| crystal | symmetry | case | functional | remark | enthalpy difference with respect to the P21/c structure [meV/atom] |
|---|---|---|---|---|---|
| TiO2 | P42/nmc | at 10 GPa | PBEsol | doubtful: it includes the strain energy of another functional's geometry | 91.82 |